| formula | system | theory | remark | trap energy ET − EV for the +1/-1 transition, with EV of 4H-SiC [eV] |
|---|---|---|---|---|
| C on Si's site with added F near the interface of nitrided SiO2 on the polar faces of 4H-SiC | 5.8 Å into the 4H-SiC from interface 1 (4H-SiC Si face (0001), SiO₂ nitrided) | HISS | one site in one model; the same calculation in HSE06 missed its lab check | 2.16 |